Calculated properties

* a bilayer of α-In2Se3-type Al2Se3 (fourfold side down) with its upper layer shifted 5/12 of the cell's long diagonal from AbBcA AcCbA stacking, sites lettered from the bottom, anions in capitals, AbBcA BaAcB is at 1/3: r2SCAN+rVV10 (remark: not checked against measurements; rough, as the gap is nearly or fully closed) energy relative to the AbBcA BaAcB stacking 7.74 meV per unit cell, vdW gap d_vdW (atomic plane to atomic plane) 3.406 Å, electrostatic potential jump from the vacuum below to the vacuum above -3817.6 mV